Crystal & Space group & Case & Functional & Ionization potential (IP) [eV] \\
\hline
Rb2Cd2SSe2 & C2/m & (110) surface, 4.1 Å film & HISS & 5.13 \\